| compound | symmetry | case | method | remark | result |
|---|---|---|---|---|---|
| Li$_4$NiHg$_2$Sn | R3m | - | LAK | - | DOS within ~0.2 eV of E$_F$ 0.315 states/eV per atom |
| AlBNAs | Pmm2 | on the lattice of AlBNP | r²SCAN+rVV10 | - | DOS within ~0.2 eV of E$_F$ 0.141 states/eV per atom |
| Ni$_2$AgCu$_3$ | Pm | +2.4% biaxial strain in the (001) plane | DFT (LDA) | - | DOS within ~0.2 eV of E$_F$ 0.612 states/eV per atom; ΔE vs. the undeformed cell 12.75 meV per atom; average in-plane stress (tensile positive) 7.184 GPa |
| ordered PtSn$_{0.5}$Si$_{0.5}$ | Pmn2$_1$ | - | DFT-PBEsol | - | DOS within ~0.2 eV of E$_F$ 0.283 states/eV per atom |
| fluorite-type CoSi$_2$ | - | +2% uniaxial strain along [111] | DFT-r2SCAN | - | DOS within ~0.2 eV of E$_F$ 0.327 states/eV per atom; mean Fermi velocity ⟨v$_F$⟩ 7.706 10⁵ m/s; ΔE vs. the undeformed cell 3.393 meV per atom; tension-positive uniaxial stress 4.667 GPa |
| ZrNbMo2 | P2/m | - | DFT-PBEsol | - | DOS within ~0.2 eV of E$_F$ 1.069 states/eV per atom |
| Ag$_3$Cu$_3$Sn$_2$ | Pmm2 | +1.5% biaxial strain in the (100) plane, other dimensions held | DFT-r2SCAN | - | DOS within ~0.2 eV of E$_F$ 0.265 states/eV per atom; average in-plane stress (tensile positive) 2.650 GPa |
| RuNiBi$_2$ | P-3m1 | +1.6% biaxial strain in the (0001) plane | DFT-r2SCAN | - | DOS within ~0.2 eV of E$_F$ 0.698 states/eV per atom |
| cubic TaC | - | +3% uniaxial strain along [001], other dimensions held | revPBE | - | DOS within ~0.2 eV of E$_F$ 0.335 states/eV per atom; mean Fermi velocity ⟨v$_F$⟩ 9.082 10⁵ m/s; tension-positive uniaxial stress 18.20 GPa |
| V$_6$AlSb | P-6m2 | at 7.5 GPa | DFT-PBEsol | - | DOS within ~0.2 eV of E$_F$ 1.174 states/eV per atom |
| TiMo | R-3m | - | DFT-PBE | - | DOS within ~0.2 eV of E$_F$ 1.244 states/eV per atom |
| rock-salt GdS | - | - | DFT-PBEsol | not the ground state | DOS within ~0.2 eV of E$_F$ 0.765 states/eV per atom; mean Fermi velocity ⟨v$_F$⟩ 4.652 10⁵ m/s; spin polarization P close to the Fermi level -50.77 %; isotropic shear modulus μ (Hill approximation) 53.88 GPa; Young's modulus (Voigt–Reuss–Hill average) 135.7 GPa; c$_{11}$ 247.5 GPa |
| TaNbCN | P3m1 | +2.4% biaxial strain in the (11-20) plane | MS2 | - | DOS within ~0.2 eV of E$_F$ 0.584 states/eV per atom |
| WTiSi$_2$ | Pmc2$_1$ | -0.75% uniaxial strain along [010] | DFT-PBEsol | - | DOS within ~0.2 eV of E$_F$ 0.700 states/eV per atom; ΔE vs. the undeformed cell 0.976 meV per atom; tension-positive uniaxial stress -2.857 GPa |
| RuNiCu | P3m1 | on the lattice of CoNiCu | DFT (LDA) | - | DOS within ~0.2 eV of E$_F$ 0.993 states/eV per atom |
| FeAg | R-3m | +1.6% biaxial strain in the (10-10) plane | WC | - | DOS within ~0.2 eV of E$_F$ 0.941 states/eV per atom; mean Fermi velocity ⟨v$_F$⟩ 3.797 10⁵ m/s; spin polarization P close to the Fermi level -68.06 %; highest spin moment of any atom 2.907 Bohr magnetons |